| Compound | Symmetry | Method | Remark | Result |
|---|---|---|---|---|
| MgCu2-type PuNi2 | - | DFT-PBEsol | - | lowest optical phonon at the zone centre (negative if imaginary) 92.92 cm⁻¹ |
| RbAlS2 | Immm | TASK | - | hole mass (harmonic mean over directions) 1.519 m_e; median energy of the optical transitions 9.387 eV |
| CrCo3 | I4/mmm | PBEsol+SOC | doubtful | density of states within about 0.2 eV of the Fermi level 1.248 states/eV per atom; largest spin moment on one atom 0.957 μB; largest orbital moment on one atom, in size 0.040 μB |
| FeCo8 | I4/mmm | DFT-PBEsol | - | lattice constant a 7.380 Å; lattice constant c 3.466 Å; density 9.278 g/cm³; mean distance to the nearest neighbour 2.427 Å; shortest distance from Co to its first shell of neighbours 2.421 Å; longest distance from Co to its first shell of neighbours 2.495 Å |